Computed values

amorphous In-Ga-Zn-O (In:Ga:Zn = 1:2:1), O atom (bonded to 2 Ga and 1 Zn; 2.63 Å from the defect) at an O vacancy holding two H (charge 0; as two H on metals; the missing O was bonded to 2 Ga and 1 Zn; nearest metals Ga at 1.7 Å, Zn at 2.6 Å, Ga at 2.6 Å, Ga at 3.1 Å and Ga at 3.1 Å) / LAK on r²SCAN geometries (remark: such values missed their lab check; a learned potential made the glass; includes a lasting rearrangement of the glass) / quadrupole coupling C_Q of ¹⁷O: 5.26 MHz
In-Zn-O in the amorphous phase (In:Zn at. ratio 2:1), O atom (bonded to 3 In and 1 Zn; 3.23 Å from the defect) at an O vacancy (charge +2; the missing O was bonded to 2 In and 1 Zn; nearest metals In at 2.4 Å, Zn at 2.6 Å, In at 2.8 Å, In at 3.0 Å and In at 3.1 Å) / LAK on r²SCAN geometries (remark: such values missed their lab check; a learned potential made the glass) / quadrupole coupling C_Q of ¹⁷O: 1.92 MHz
In-Ga-O in the amorphous phase (In:Ga at. ratio 1:5), O atom (bonded to 3 Ga; 3.85 Å from the defect) at interstitial H (charge -1; as a hydroxyl; nearest metals Ga at 2.4 Å, In at 2.6 Å, Ga at 2.6 Å, Ga at 2.9 Å and In at 3.2 Å) / HSE06 on r²SCAN geometries (remark: such values missed their lab check; a learned potential made the glass; metals trap two of the electrons, and in HSE06 such forms are almost never as stable as charge +1; includes a lasting rearrangement of the glass) / quadrupole coupling C_Q of ¹⁷O: 6.97 MHz
amorphous In-Zn oxide (In:Zn = 1:1), O atom (bonded to 1 In and 3 Zn at 1.93 to 2.11 Å) (the lower in coupling of 2 such), defect-free, quenched sample 5 / DFT (r2SCAN) (remark: such values missed their lab check; a learned potential made the glass) / quadrupole coupling C_Q of ¹⁷O: -1.65 MHz / field-gradient asymmetry η: 0.87